Simulation summary

## C2H12CuN8O8 (space group C2/c)
r2SCAN+rVV10 shifted to the HSE06 gap results
refractive index along the b axis at 589 nm: 1.76
refractive index (589 nm, nearly ⊥ bc plane): 1.89
index of refraction at 589 nm for light polarized 5° from the c-axis: 1.92